Calculated properties

α-cristobalite SiO₂(101) surface with 4.9 single silanol groups per nm², gain peak (mostly the Si-O stretch of O bonded to Al and Si) in the infrared difference spectrum (after less before, reacting groups only, field normal to the surface, 20 cm-1 line width) of the step Al-O-H* + HfCl4 → Al-O-HfCl3* + HCl (earlier: AlMe3 monomer binds at O-H and loses Me as CH4, then H2O replaces the grafted group's Me with OH, releasing CH4 (twice)), supercell cross-section 1.6 nm² by r2SCAN+rVV10 (remark: such values missed their lab check in r2SCAN+rVV10; the product may have lower forms) -> harmonic vibrational wavenumber ν̃ 1128 1/cm